crystal	system	theory	electron affinity χ [eV]
titanium(III) fluoride (TiF3)	sheet, -1% biaxial strain in its plane	r2SCAN	4.68
ZrSnS4	sheet	PBEsol	6.30
HfZrS4	sheet, -3% biaxial strain in its plane	r2SCAN	5.32
H2CdO2	sheet, +1% biaxial strain in its plane	HSE06@PBE	1.87